Simulation summary

According to r²SCAN + spin-orbit coupling, n-type carriers in ordered In0.5Al0.5N in I-42d has a Seebeck coefficient at 900 K (doping 1e+18 per cm³) of -438 μV/K, a Seebeck coefficient at 900 K (doping 1e+19 per cm³) of -246 μV/K and a Seebeck coefficient at 900 K (doping 1e+20 per cm³) of -93 μV/K.